First-principles data

crystal	system	functional	remark	log10 of the uptake rate on O-covered Mo over that on SiO2 (150 °C)	log10 of the uptake rate on O-covered Mo over that on SiO2 (250 °C)	log10 of the uptake rate on O-covered Mo over that on SiO2 (350 °C)
Mo(110), with half a layer of O in threefold hollows (2×1) versus amorphous SiO2 with 4.1 OH per nm²	initial uptake of HfCl4 with no inhibitor, precursor pressure of 10 Pa	transition-state theory on rev-vdW-DF2//r²SCAN+rVV10 (no better than guessing on published processes)	this method missed its lab check on sticking probabilities; first steps on ideal surfaces, not a film's selectivity; one patch of a glass that a learned potential made; the slab has a lower form; this approach missed its lab check on selectivity; uptake on O-covered Mo may be too high	0.1	0.4	0.9